Crystal & System & Functional & Remark & XPS binding-energy shift of Si 2p from the same atom's defect-free value [eV] & Initial-state contribution to the Si 2p core-level shift relative to the same atom without the defect [eV] & Final-state component of the Si 2p CLS vs. the same atom in the defect-free cell [eV] \\
\hline
Si(001)–SiO2 interface model 3 & Si atom (bonded to 3 O at 1.63 to 1.65 Å and 1 Si at 2.40 Å; 1.5 Å from the defect's centre; 1.3 Å into the amorphous SiO2 from the interface) at an O vacancy (charge 0; 2.7 Å into the amorphous SiO2 from the interface) in a stack & PBEsol ΔSCF on HSE06 geometries & atoms' shifts narrowly missed their lab check; one small model of the interface; the frozen core made Si's shifts 12% too large in test molecules & -0.60 & -0.18 & -0.42 \\